DFT results

Within DFT-r2SCAN, the He interstitial (He_i) in Sc3TiN4 [Cmmm] is found to have a He–host binding energy for a single guest atom of -3.61 eV, an effective volume of one added helium atom of 5.1 Å³ and a change in the cell's net magnetic moment due to a single helium interstitial of 0.00 μ_B.
Within DFT-r2SCAN, the He interstitial (He_i) in HfTaN [P4/nmm] is found to have a He–host binding energy for a single guest atom of -3.79 eV, an effective volume of one added helium atom of 6.9 Å³ and a change in the cell's net magnetic moment due to a single helium interstitial of 0.00 μ_B.